Computed values

crystal & functional & remark & result \\
\hline
lone ruthenium adatom on a pseudomorphic Ag monolayer film on Mo(110) & transition-state theory on RPBE with r2SCAN+rVV10's prefactor & not checked against measurements; the clean slab's structure differs between functionals; the added element's arrangement is assumed & per-path rate constant for hopping in the lowest-barrier direction at 25 °C 1.8e+08 s⁻¹; per-path rate constant for hopping in the lowest-barrier direction at 100 °C 1.2e+09 s⁻¹; per-path rate constant for hopping in the lowest-barrier direction at 250 °C 1e+10 s⁻¹; per-path rate constant for hopping in the lowest-barrier direction at 400 °C 3.5e+10 s⁻¹ \\
Mo on Ru(0001)-supported pseudomorphic bilayer Rh (one adatom) & transition-state theory on PBEsol & not checked against measurements; the added element's arrangement is assumed & per-path rate constant for hopping in the lowest-barrier direction at 25 °C 2800 s⁻¹; per-path rate constant for hopping in the lowest-barrier direction at 100 °C 190000 s⁻¹; per-path rate constant for hopping in the lowest-barrier direction at 250 °C 2.3e+07 s⁻¹; per-path rate constant for hopping in the lowest-barrier direction at 400 °C 3.4e+08 s⁻¹ \\
a single Ni adatom on one layer of pseudomorphic Ni on Cu(111) & transition-state theory on PBEsol & not checked against measurements; the added element's arrangement is assumed; only a scale, as the barrier is under 3 kT & per-path rate constant for hopping in the lowest-barrier direction at 100 °C 1.7e+11 s⁻¹; per-path rate constant for hopping in the lowest-barrier direction at 250 °C 3.8e+11 s⁻¹; per-path rate constant for hopping in the lowest-barrier direction at 400 °C 6.1e+11 s⁻¹ \\
single F adatom on clean NiSi(010) (Pnma setting with b as the shortest axis) & transition-state theory on r2SCAN+rVV10 & this method missed its lab check on barriers; the search for paths was incomplete; probably depends on the cell's size; the thin slab distorts; the surface is metastable, as it has a lower form & per-path rate constant for hopping in the lowest-barrier direction at 25 °C 2.8e-05 s⁻¹; per-path rate constant for hopping in the lowest-barrier direction at 100 °C 0.082 s⁻¹; per-path rate constant for hopping in the lowest-barrier direction at 250 °C 760 s⁻¹; per-path rate constant for hopping in the lowest-barrier direction at 400 °C 120000 s⁻¹ \\
lone Ru ad-atom on Re(0001) & transition-state theory on PBEsol with r2SCAN+rVV10's prefactor & the same calculation in r2SCAN+rVV10 missed its lab check on barriers & per-path rate constant for hopping in the lowest-barrier direction at 25 °C 1500 s⁻¹; per-path rate constant for hopping in the lowest-barrier direction at 100 °C 120000 s⁻¹; per-path rate constant for hopping in the lowest-barrier direction at 250 °C 1.7e+07 s⁻¹; per-path rate constant for hopping in the lowest-barrier direction at 400 °C 2.8e+08 s⁻¹ \\
lone Cr ad-atom on Ir(111) & transition-state theory on r2SCAN+rVV10 & this method missed its lab check on barriers; only a scale, as the barrier is under 3 kT & per-path rate constant for hopping in the lowest-barrier direction at 400 °C 1.3e+11 s⁻¹ \\
lone Mo ad-atom on Co(0001) & transition-state theory on RPBE & the same calculation in r2SCAN+rVV10 missed its lab check on barriers; functionals disagree on its spin & per-path rate constant for hopping in the lowest-barrier direction at 25 °C 2.1e+07 s⁻¹; per-path rate constant for hopping in the lowest-barrier direction at 100 °C 2.3e+08 s⁻¹; per-path rate constant for hopping in the lowest-barrier direction at 250 °C 3.5e+09 s⁻¹; per-path rate constant for hopping in the lowest-barrier direction at 400 °C 1.6e+10 s⁻¹ \\
Cu/GaAs(110) (single adatom, bare surface) & transition-state theory on rev-vdW-DF2 with r2SCAN+rVV10's prefactor & the same calculation in r2SCAN+rVV10 missed its lab check on barriers; the adatom is metastable, as it's lower once it enters or rearranges the surface; only a scale, as the barrier is under 3 kT & per-path rate constant for hopping in the lowest-barrier direction at 100 °C 1.8e+11 s⁻¹; per-path rate constant for hopping in the lowest-barrier direction at 250 °C 3.7e+11 s⁻¹; per-path rate constant for hopping in the lowest-barrier direction at 400 °C 5.6e+11 s⁻¹ \\